Computed values

InNbO4 (P2/c), interstitial Nb, in the growth that favours it most by r2SCAN with HSE06 band edges -> energy of defect formation with the Fermi level at the gap centre -0.88 eV
Ruddlesden–Popper Ba₃Zr₂O₇, barium-on-zirconium antisite, at the chemical potential limit most favorable to the defect by r2SCAN with HSE06 band edges (remark: further charges may be stable) -> energy of defect formation with the Fermi level at the gap centre 2.75 eV